DFT results

Task: estimate the optB88-vdW result for As substituting for S in V2CS2 (space group R-3m) (1 in 14) (remark: doubtful: it includes the strain energy of another functional's geometry).
Answer: energy of substitution 1.50 eV

Q: What does PET-OMat-S (machine-learned potential) give for Si substituting for Ga (Si_Ga) in C3 Ga2 Ta5 (space group R-3m, rhombohedral) (substituted fraction x = 1/8)?
A: The energy of substitution is 0.11 eV.

Task: estimate the PET-OMAD-S (machine-learned potential) result for Sr substituting for Rb (Sr_Rb) in Co1 H6 K1 Rb2 (space group Fm-3m, cubic) (substituted fraction x = 1/8).
Answer: energy of substitution -0.97 eV

Q: What does optB88-vdW give for Ga substituting for Ge (Ga_Ge) in Bi2 Ge2 Mg1 Pt7 (space group Fmmm, orthorhombic) (substituted fraction x = 1/4) (remark: doubtful: it includes the strain energy of another functional's geometry)?
A: The energy of substitution is 0.07 eV.

Q: What does PET-OMat-S (machine-learned potential) give for Ga substituting for Cr in AlB2-type CrB2 (space group P6/mmm) (1 in 8)?
A: The energy of substitution is 3.60 eV.

Task: estimate the HSE result for Ni substituting for Cu (Ni_Cu) in infinite-layer CaCuO2 (substituted fraction x = 1/8) (remark: doubtful: it includes the strain energy of another functional's geometry).
Answer: energy of substitution -4.19 eV

Q: What does GGA-PBEsol give for La substituting for Ba (La_Ba) (10-fold site) in Ba3 Cr2 O8 (space group R-3m, rhombohedral) (substituted fraction x = 1/6)?
A: The energy of substitution is -0.63 eV.

Task: estimate the DFT-LDA result for Br substituting for B (Br_B) in hexagonal MgB2 (substituted fraction x = 1/48) (remark: doubtful: it includes the strain energy of another functional's geometry).
Answer: energy of substitution 2.71 eV

Q: What does GGA-PBEsol give for Co substituting for Ru (Co_Ru) in Ca2 La1 O6 Ru1 (space group R-3, rhombohedral) (substituted fraction x = 1/4) (remark: doubtful)?
A: The energy of substitution is 1.47 eV.

Task: estimate the r²SCAN+SOC result for Bi substituting for As (Bi_As) (9-fold site) in As4 Ca1 Rh6 (space group P-6m2, hexagonal) (substituted fraction x = 1/12) (remark: doubtful: it includes the strain energy of another functional's geometry).
Answer: energy of substitution 2.17 eV

Task: estimate the r²SCAN result for Sn substituting for Al (Sn_Al) (site 1 of 2) in Al3 As4 Ga1 (space group I-42m, tetragonal) (substituted fraction x = 1/15) (remark: doubtful).
Answer: energy of substitution 2.15 eV

Q: What does SevenNet-0 (machine-learned potential) give for Pb substituting for In in La3RhPt2In3 (space group P31m) (1 in 9)?
A: The energy of substitution is 0.16 eV.

Task: estimate the HSE result for Si substituting for Ge in Ni9Ge2As (space group P4/mmm) (1 in 8).
Answer: energy of substitution -0.59 eV

Q: What does r²SCAN give for In substituting for Ag (In_Ag) in Ag1 Au2 (space group Fddd, orthorhombic) (substituted fraction x = 1/8)?
A: The energy of substitution is -0.46 eV.

Task: estimate the SOGGA result for Lu substituting for Ti (3-fold site) in TiO (space group P-62m) (1 in 18) (remark: doubtful: it includes the strain energy of another functional's geometry).
Answer: energy of substitution 0.31 eV

Task: estimate the HSE result for Zn substituting for Cu (Zn_Cu) (site 2 of 2) in Cu2 I3 (space group Cc, monoclinic) (substituted fraction x = 1/12).
Answer: energy of substitution -1.63 eV

Task: estimate the MS1 result for Hf substituting for Sc (site 2 of 3) in YSc5N6 (space group P4/mmm) (1 in 20) (remark: doubtful: it includes the strain energy of another functional's geometry).
Answer: energy of substitution -0.42 eV

Q: What does HSE give for Sn substituting for Al (Sn_Al) in Al1 As1 Ga2 Se3 (space group Cm, monoclinic) (substituted fraction x = 1/6) (remark: doubtful)?
A: The energy of substitution is 2.48 eV.

Task: estimate the GGA-PBEsol result for Pb substituting for In (Pb_In) (next to 4 Ca, 2 Ga and 6 In) in Ca2 Ga1 In5 (space group I4/mmm, tetragonal) (substituted fraction x = 1/20).
Answer: energy of substitution 0.08 eV

Q: What does r²SCAN+rVV10 give for Ca substituting for Ti (Ca_Ti) in 1T-TiSe2 (substituted fraction x = 1/9)?
A: The energy of substitution is 1.22 eV.

Task: estimate the MACE-MPA-0 (machine-learned potential) result for Mn substituting for Fe (Mn_Fe) (site 2 of 4) in Fe8 Hf3 Sn1 (space group Cm, monoclinic) (substituted fraction x = 1/24).
Answer: energy of substitution 0.12 eV

Q: What does DFT-LDA give for C substituting for N (C_N) in Al1 N2 Zr3 (space group P63/mmc, hexagonal) (substituted fraction x = 1/12) (remark: doubtful: it includes the strain energy of another functional's geometry)?
A: The energy of substitution is 2.37 eV.

Task: estimate the HSE result for Pb substituting for Fe in FeVO4 (space group Pnc2) (1 in 4) (remark: not the ground state; doubtful: it includes the strain energy of another functional's geometry).
Answer: energy of substitution 2.99 eV

Task: estimate the GGA-PBEsol result for Y substituting for Ra in RaO (space group Fm-3m) (1 in 16) (remark: doubtful).
Answer: energy of substitution -1.24 eV